Simulation summary

1. alpha-quartz SiO2 (P3221), N on O's site next to Zr on Si's site, charge +1, atom: N with 1 O at 1.47 Å, 1 Si at 1.72 Å and 1 Zr at 2.06 Å, part of the defect: HSE06 ΔSCF on r2SCAN geometries (remark: such values missed their lab check) N 1s XPS chemical shift vs. N on the O site (q = -1) 5.35 eV